{"compound": "AuPS2", "system": "neutral P vacancy in a sheet, 32-atom cell", "method": "r2SCAN", "remark": "doubtful", "EA [eV]": 5.37}
{"compound": "(11-20) ZnInPS surface", "space_group": "No. 160", "system": "16.0-Å-thick slab", "method": "r2SCAN", "EA [eV]": 3.87}
{"compound": "(1 0 0) Na2HgSnSe4 surface", "space_group": "No. 82", "system": "16.8-Å-thick slab", "method": "LDA", "EA [eV]": 4.64}
{"compound": "Cu2SiS3", "system": "thin (010)-oriented layer, film thickness ~11 Å, plane indexed on the ordered lattice", "method": "WC", "EA [eV]": 4.34}
{"compound": "BeGeAs2", "space_group": "I-42d", "system": "(110) surface, 7.6 Å film", "method": "TASK", "EA [eV]": 4.46}
{"compound": "(11-20) ScPbIO6 surface", "space_group": "No. 149", "system": "8.1-Å-thick slab", "method": "LDA", "EA [eV]": 5.50}
{"compound": "(1 1 0) cubic CsK2Sb surface", "system": "9.1-Å-thick slab", "experiment": "CsK2Sb (Fm-3m): electron affinity 1.1 eV", "method": "PBEsol", "EA [eV]": 2.46}
{"compound": "(1 0 0) ordered Si0.5Ge0.25Sn0.25 surface", "space_group": "No. 10", "system": "6.7-Å-thick slab passivated with hydrogen", "method": "PBEsol", "EA [eV]": 4.01}
{"compound": "(0 0 1) Sr2Sn surface", "space_group": "No. 62", "system": "10.0-Å-thick slab", "method": "r2SCAN+D3(BJ)", "EA [eV]": 2.23}
{"compound": "(11-20) KAcSeTe surface", "space_group": "No. 160", "system": "4.6-Å-thick slab", "method": "SG4", "EA [eV]": 2.18}
{"compound": "ordered BiOBr0.5I0.5", "space_group": "No. 99", "system": "nanosheet, thickness of 2 layers", "method": "PBEsol+D3(BJ)", "remark": "doubtful", "EA [eV]": 5.18}
{"compound": "(0 1 0) ordered SnS0.5Te0.5 surface", "space_group": "No. 26", "system": "9.2-Å-thick slab", "method": "HSE06", "EA [eV]": 4.00}
{"compound": "(0 1 0) Ca2AlGeAs surface", "space_group": "No. 11", "system": "16.9-Å-thick slab", "method": "r2SCAN", "EA [eV]": 3.10}
{"compound": "ScOI", "system": "bromine-for-iodine substitution (2-fold site) in a sheet, doped with 12.5% bromine", "method": "PBEsol", "remark": "doubtful", "EA [eV]": 3.80}
{"compound": "GaAlSe3", "system": "neutral Se vacancy (next to 2 Al and 1 Ga) in a sheet, 60-atom cell", "method": "HSE06", "remark": "doubtful", "EA [eV]": 3.91}
{"compound": "Hf2VS4Se2", "space_group": "No. 12", "system": "nanosheet, thickness of 2 layers", "method": "HSEsol", "remark": "doubtful", "EA [eV]": 5.77}